Calculated properties

r2SCAN predicts that MgV2O4 (I41/amd) has a B0 of 177 GPa.
r2SCAN+rVV10 predicts that Hg₇Cd₈WSe₈S₈ (P1) has a B0 of 54 GPa.
r2SCAN predicts that Nb₂Cr₄Si₅ (Ibam) has a B0 of 167 GPa.
r2SCAN+rVV10 predicts that Hf₂Te (P4/nmm) has a B0 of 51 GPa.
r2SCAN+rVV10 gives Y₅BS₄ (I4/m) a B0 of 95 GPa.
r2SCAN predicts that CsCl-type LiAg (Pm3̄m) has a B0 of 48 GPa.
r2SCAN+rVV10 gives Hf2Ti2N3 (C2/m) a B0 of 236 GPa.
r2SCAN+rVV10 gives Ge₃VS₈F₄₈ (P1̄) a B0 of 17 GPa.
r2SCAN gives NaLi₃GeO₄ (I4/m) a B0 of 70 GPa.
r2SCAN predicts that Y₂Pt (Pnma) has a B0 of 74 GPa.
r2SCAN predicts that HfTaTc₂ (Fm3̄m) has a B0 of 233 GPa.
r2SCAN predicts that SrAuIn (Pnma) has a B0 of 55 GPa.
r2SCAN predicts that Y3RhGa3 (Cmcm) has a B0 of 83 GPa.
r2SCAN gives Hf₂TaRu₅B₂ (P4/mbm) a B0 of 272 GPa.
r2SCAN+U predicts that Gd₃FeO₆ (Cmc2₁) has a B0 of 143 GPa.
r2SCAN+D4 predicts that ordered CdSe₀.₅S₀.₅ (P3m1) has a B0 of 57 GPa.